DFT results

HSE06 gives the point defect N_i in monoclinic hafnium oxide in P2_1/c (net magnetization 1 μB (q = +2), 0 μB (q = +1)) (remark: the host also self-traps holes; from an extrapolated curve; such barriers missed their lab check, and real ones can be far lower) a classical barrier for hole capture at charge state +1 (configuration-coordinate diagram) of 0.01 eV.